First-principles data

[r2SCAN+rVV10] Ge-doped monoclinic Hf0.75Zr0.25O2 (P21/c) with 3.12% of cation sites substituted, 0 GPa, Hf23Zr8GeO64 quasirandom supercell, single configuration: average Bader charge of Ge = 2.51 e, average Bader charge of Hf = 2.72 e, average Bader charge of Zr = 2.69 e, average Bader charge of O = -1.35 e
[r2SCAN+rVV10] wurtzite AlN alloyed with Zn and Ge at 4.17% and 4.17% of the cation sites, respectively, 0 GPa, Al44Zn2Ge2N48 quasirandom supercell, single configuration: average Bader charge of Ge = 2.08 e